DFT results

Formula	Symmetry	Case	Method	Remark	Result
a-InGaO (In:Ga = 1:2)	-	O atom (bonded to 1 In and 2 Ga at 1.89 to 2.11 Å) (the lower in coupling of 2 such), defect-free, quenched sample 5	r2SCAN	such values missed their lab check; a learned potential made the glass	oxygen-17 quadrupolar coupling C_Q 3.57 MHz; ηQ 0.29
HfZrO4	Pc	vacancy of O next to a vacancy of O, on the O site with 2 Hf + 2 Zr neighbours at a mean 2.19 Å and the O site with 2 Hf + 2 Zr neighbours at a mean 2.19 Å, net spin 1 μB at charge -1 and 0 μB at charge -2, in a metastable form at charge -2	HISS	one charge is never the lowest (negative U); such values missed their lab check	reorganisation energy λ for q = -1, starting at the q = -2 equilibrium geometry 0.70 eV; Huang–Rhys factor for lattice relaxation after the charge-state change -2 → -1, evaluated in charge state -1 18; energy of the effective phonon mode at charge -1, 1D configuration coordinate for the -1/-2 transition 28 meV; reorganisation energy λ for q = -2, starting at the q = -1 equilibrium geometry 0.68 eV; Huang–Rhys factor for lattice relaxation after the charge-state change -1 → -2, evaluated in charge state -2 18; energy of the effective phonon mode at charge -2, 1D configuration coordinate for the -1/-2 transition 28 meV